formula; symmetry; functional; result
Zr5Mg; #65; DFT (r2SCAN); interstitial electron count per f.u. 0.12
Os2Ce2Si2C; #12; DFT (r2SCAN); volume 18.1 Å³ per atom
SnFe2Mn4Si; #115; DFT (r2SCAN); Fermi-level density of states g(EF) in the presence of SOC 0.49 per eV per atom
C6H11NO; #15; r2SCAN+rVV10 shifted to the HSE06 gap; "refractive index n (λ → ∞) 1.59; electronic contribution to the dielectric constant 2.53; refractive index at 589 nm 1.61; double refraction at long wavelengths 0.084; Δn at 589 nm 0.090; Vd 57"
L12 LaSn3; Pm-3m; DFT (r2SCAN); "lanthanum 5d occupation number per atom 2.4; band center ε_5d − EF of occupied La states -2.95 eV; lanthanum 4f occupation number per atom 0.2; band center ε_4f − EF of occupied La states -1.16 eV; tin 5s occupation number per atom 1.5; band center ε_5s − EF of occupied Sn states -7.06 eV"
Zr4CSb2N; #164; DFT (r2SCAN); "closest Zr–N contact distance 2.31 Å; closest Zr–C contact distance 2.35 Å; closest Zr–Sb contact distance 2.97 Å"
Zn9Co2Y; #141; DFT (r2SCAN); "yttrium 4d occupation number per atom 2.8; band center ε_4d − EF of occupied Y states -2.14 eV; cobalt 3d occupation number per atom 8.0; band center ε_3d − EF of occupied Co states -2.17 eV; zinc 3d occupation number per atom 10; band center ε_3d − EF of occupied Zn states -7.57 eV"
Ga3AsS3; Cm; DFT (r2SCAN); elastic stiffness constant C46 3.8 GPa
Y8NSe3S3; #166; DFT (r2SCAN); "bandwidth of hyperbolic dispersion 0.00 eV; average interband ε₂ between 800 and 2500 nm 34"
PdLaSr; #63; r2SCAN+rVV10; "mean atoms-in-molecules (AIM) basin volume for Sr 35.5 Å³; mean atoms-in-molecules (AIM) basin volume for La 37.9 Å³; mean atoms-in-molecules (AIM) basin volume for Pd 30.1 Å³"
Sc3Mg4In; Immm; DFT (r2SCAN); Fermi-level density of states 0.60 per eV per atom
ZrMg12Sc3; #123; DFT (r2SCAN); "R(450 nm) 55 %; R(550 nm) 55 %; R(633 nm) 57 %; R(650 nm) 58 %"
Hg2Zn2O2(SO4)2·H2O; #57; r2SCAN + SOC; "valence-band spin splitting 0.00 meV; valence-band spin-splitting coefficient α 0.00 eV Å; conduction-electron spin splitting 0.00 meV; coefficient α of the linear-in-k spin splitting in the conduction band 0.00 eV Å"
silver indium ditelluride; #33; r2SCAN+rVV10; "silver 4d occupation number per atom 9.9; centre of gravity of the occupied Ag 4d states with respect to the top of the valence band -3.84 eV; indium 5s occupation number per atom 1.1; centre of gravity of the occupied In 5s states with respect to the top of the valence band -6.24 eV; indium 5p occupation number per atom 1.7; tellurium 5s occupation number per atom 1.7"
Ti2Cs3Cl9; #194; r2SCAN+U+rVV10; "cesium 5p occupation number per atom 6.0; centre of gravity of the occupied Cs 5p states with respect to the top of the valence band -7.53 eV; titanium 3d occupation number per atom 2.4; chlorine 3p occupation number per atom 5.6; centre of gravity of the occupied Cl 3p states with respect to the top of the valence band -3.10 eV"
PbU2S5; P21/c; DFT (r2SCAN); "electron effective mass at 4° from the normal to the ab plane 8.1 m0; effective electron mass in the b direction 12 m0; me* (4° from [100]) 37 m0"
KLaTiS4; P21/m; r2SCAN+rVV10; "mean Bader charge on potassium atoms 0.85 e; mean Bader charge on lanthanum atoms 1.94 e; mean Bader charge on titanium atoms 1.77 e; mean Bader charge on sulfur atoms -1.14 e"
InMgSc6; #123; DFT (r2SCAN); "mean atoms-in-molecules (AIM) basin volume for Sc 20.7 Å³; mean atoms-in-molecules (AIM) basin volume for Mg 25.4 Å³; mean atoms-in-molecules (AIM) basin volume for In 40.9 Å³"
C7H13N3O3; #2; r2SCAN+rVV10; computed bandgap energy 5.18 eV
Bi2Zr2Hf3; #12; DFT (r2SCAN); "partial DOS of Hf 5d states at EF per eV and Hf atom 0.88; partial DOS of Zr 4d states at EF per eV and Zr atom 0.78; partial DOS of Bi 6s states at EF per eV and Bi atom 0.014; partial DOS of Bi 6p states at EF per eV and Bi atom 0.096"
TbLiCs2Cl6; #225; r2SCAN+rVV10; "Vzz at the Cs nucleus 0.00 ×10²¹ V/m²; Vzz at the Li nucleus 0.00 ×10²¹ V/m²; Vzz at the Tb nucleus 0.00 ×10²¹ V/m²; Vzz at the Cl nucleus 3.95 ×10²¹ V/m²; EFG asymmetry parameter η at the Cl site 0.00; Cl NQCC (absolute value) 7.80 MHz"
ZnPt9Nb2; #123; DFT (r2SCAN); "modulus of rigidity 103 GPa; Young's modulus (Y) 271 GPa; Poisson's ratio 0.32; density 18 g/cc; modulus of hydrostatic compression 252 GPa; AU 0.28"
thallium tetrafluoroaluminate; #123; DFT (r2SCAN); "mean Bader charge on thallium atoms 0.90 e; mean Bader charge on aluminum atoms 2.65 e; mean Bader charge on fluorine atoms -0.89 e"
Mg4CsP3; #123; r2SCAN+rVV10; "closest Mg–P contact distance 2.51 Å; closest Cs–P contact distance 3.88 Å"